Q: What does r2SCAN meta-GGA give for PtAlO2 (R-3m)?
A: The density is 10.13 g/cc, the signed distance to the hull of all other phases (positive above) is -12 meV per atom and the total density of states (TDOS) at EF is 0.13 per eV per atom.

Q: What does r2SCAN+U give for monoclinic AcVO4 (P21/c)?
A: The density is 6.34 g/cc and the signed distance to the hull of all other phases (positive above) is -266 meV per atom.

Task: estimate the r2SCAN+rVV10 result for cubic In2SiCl6 (Fm-3m).
Answer: density 3.57 g/cc, signed distance to the hull of all other phases (positive above) 87 meV per atom and E_coh 3.21 eV/atom

Q: What does r2SCAN meta-GGA give for orthorhombic GeMoO4 (Cmmm)?
A: The density is 6.30 g/cc, the signed distance to the hull of all other phases (positive above) is 52 meV per atom and the E_coh is 5.39 eV/atom.